DFT results

formula  symmetry  case  theory  remark  result
Pd<sub>5</sub>ZrCa<sub>4</sub>(1 0 1) surface  P4/mmm  10.1 Å thick film  mBEEF  -  density of electronic states g(E) within roughly 0.2 eV on either side of the Fermi level 0.615 states/eV per atom
ZnHf<sub>4</sub>Mg  P4/mmm  -  HSEsol  -  density of electronic states g(E) within roughly 0.2 eV on either side of the Fermi level 0.579 states/eV per atom
Au<sub>3</sub>La  P6<sub>3</sub>/mmc  -  HSE06 hybrid DFT  -  density of electronic states g(E) within roughly 0.4 eV on either side of the Fermi level 0.335 states/eV per atom; Hill-averaged shear modulus G<sub>H</sub> 23.66 GPa; aggregate Young's modulus Y (VRH) 64.84 GPa; elastic stiffness coefficient c<sub>11</sub> 94.76 GPa; elastic stiffness coefficient c<sub>12</sub> 63.26 GPa; elastic stiffness coefficient c<sub>13</sub> 79.23 GPa
NiPdPtFe(1 0 0) surface  I-4m2  3.8 Å thick film  r2SCAN meta-GGA  -  density of electronic states g(E) within roughly 0.2 eV on either side of the Fermi level 0.799 states/eV per atom; spin polarization near E<sub>F</sub> -55.70 %; largest on-site spin moment 3.405 μB
stibioclaudetite (SbAsO<sub>3</sub>)  -  Si at the Sb position (SiSb), site fraction 1/8  HSE06+D3(BJ)  -  substitution energy -0.92 eV
AlV<sub>3</sub>Nb<sub>2</sub>  R-3m  neutral Nb monovacancy (v<sub>Nb</sub>), 24-atom supercell, referenced to the pure elements  r2SCAN+rVV10  doubtful: it includes the strain energy of another functional's geometry  formation enthalpy 4.45 eV
Fe<sub>2</sub>Zn<sub>13</sub>S<sub>6</sub>Se<sub>9</sub>  P1  distant pair  optB86b-vdW  -  total spin moment m<sub>s</sub> of the cell 8 μB; largest on-site spin moment 3.275 μB
Al<sub>2</sub>BaGe<sub>2</sub>(1 0 1) surface  I4/mmm  16.1 Å thick film  r2SCAN meta-GGA  -  vacuum work function 4.07 eV
TiW4CN4  Amm2  -  r2SCAN meta-GGA  -  density of electronic states g(E) within roughly 0.4 eV on either side of the Fermi level 0.325 states/eV per atom
Zr<sub>2</sub>Y<sub>3</sub>CaN<sub>6</sub>  C2/m  neutral N monovacancy (VN) (next to 1 Ca, 3 Y and 2 Zr), 36-atom supercell, referenced to the pure elements  r2SCAN meta-GGA  -  formation enthalpy 4.18 eV
VNbTa<sub>2</sub>O<sub>10</sub>  Pm  -  MVS  doubtful  electron effective mass 1.58 m0
keatite (silica)  -  P at the Si position (PSi) (site 1 of 2), site fraction 1/12  DFT (PBEsol)  -  substitution energy 5.59 eV
Ga<sub>5</sub>Sr(11-20) surface  P6/mmm  9.1 Å thick film  HSE06 hybrid DFT  doubtful  density of electronic states g(E) within roughly 0.2 eV on either side of the Fermi level 0.427 states/eV per atom
Bi<sub>2</sub>In<sub>2</sub>Ba<sub>2</sub>P  C2/m  -  DFT (PBEsol)  -  volume per atom 32.0 Å^3/atom
WGeAs  C2/m  neutral Ge monovacancy (VGe), 36-atom supercell, referenced to the pure elements  BEEF-vdW  doubtful: it includes the strain energy of another functional's geometry  formation enthalpy 2.95 eV
Mo<sub>6</sub>Nb<sub>2</sub>C<sub>3</sub>N<sub>5</sub>  P3m1  -  r2SCAN meta-GGA  -  E<sub>f</sub> -0.51 eV per atom
NiCo<sub>2</sub>Si<sub>3</sub>  -  (11-20) film, thickness ≈ 8 Å, indexed as {110} in the underlying cubic cell  r2SCAN-L  -  theoretical electronic band gap 0.00 eV
Al<sub>2</sub>Pt<sub>5</sub>Y  I4/mmm  -  DFT (PBEsol)  -  elastic stiffness coefficient c<sub>33</sub> 266.1 GPa; elastic stiffness coefficient c<sub>44</sub> 94.16 GPa; Poisson's ratio (Voigt–Reuss–Hill average) 0.325; polycrystalline P-wave velocity 4.480 km/s; polycrystalline transverse sound velocity 2.280 km/s; Debye temperature Θ<sub>D</sub> from the average sound velocity 305.0 K
Ni<sub>4</sub>CrZr  F-43m  neutral Ni-on-Cr antisite (NiCr), 24 atoms/cell  HSEsol  not the ground state  density of electronic states g(E) within roughly 0.4 eV on either side of the Fermi level 0.419 states/eV per atom; spin polarization near E<sub>F</sub> -13.72 %; total spin moment m<sub>s</sub> of the cell 19.37 μB; largest on-site spin moment 3.816 μB
Bi<sub>2</sub>Sb<sub>4</sub>S<sub>4</sub>Te<sub>5</sub>  Cm  sheet, 2 layers thick  r2SCAN+D3(BJ)  -  cleavage energy 0.30 J/m2
Co<sub>9</sub>WNb<sub>2</sub>  R3m  -  r2SCAN+rVV10  -  density of electronic states g(E) within roughly 0.4 eV on either side of the Fermi level 0.819 states/eV per atom
Ti<sub>2</sub>HfN  Cmmm  -  DFT (PBEsol)  -  volume per atom 14.5 Å^3/atom
SnPt<sub>2</sub>  I4/mmm  -  r2SCAN+SOC  -  density of electronic states g(E) within roughly 0.4 eV on either side of the Fermi level 0.351 states/eV per atom
Ga<sub>3</sub>Cr  P4<sub>2</sub>/mnm  -  HSE06 hybrid DFT  -  theoretical max. energy gap near E<sub>F</sub> 0.563 eV; theoretical ε(lowest unoccupied) − ε(highest occupied) 0.563 eV